First-principles data

reduced-density amorphous InGaZnO$_4$ (ρ = 5.24 g cm⁻³), O atom (bonded to 1 In, 1 Ga and 1 Zn; 3.88 Å from the defect) at an O vacancy holding one H (charge +1; as H on metal; the missing O was bonded to 1 In, 1 Ga and 1 Zn; nearest metals Zn at 1.8 Å, In at 2.0 Å, Ga at 2.8 Å, Zn at 3.0 Å and Zn at 3.3 Å) | HSE06 on r2SCAN geometries (remark: such values missed their lab check; a learned potential made the glass; the structure isn't a minimum in HSE06) | C_Q(¹⁷O): 5.01 MHz
α-cristobalite SiO$_2$ (101) with silanol number α$_{OH}$ = 4.9 nm⁻² (single silanols), N atom (in a molecule with no bond to the surface; bonded to 2 N; accepting 2 H bonds from O) of intact adsorbed benzotriazole, adsorbed at an areal density of 0.61/nm² | HSE06 ΔSCF on r2SCAN+rVV10 geometries (remark: not checked against measurements) | core-level N 1s binding-energy shift (relative to N bonded to 2 N in gaseous benzotriazole): 0.16 eV
monoclinic hafnium dioxide in P2$_1$/c, La incorporated on the Hf sublattice, lowest-energy configuration for each charge state | DD-r2SCAN (remark: not checked against measurements) | lowest eigenvalue of the elastic dipole tensor in charge state -1, with the Fermi level at the VBM (positive for lattice expansion): 13.6 eV | middle principal elastic dipole moment at charge -1, Fermi level at VBM (sign convention: positive expands the crystal): 20.5 eV | maximum eigenvalue of the elastic dipole tensor P$_{ij}$ for q = -1 and E$_F$ = E$_{VBM}$ (positive = expansive): 26.4 eV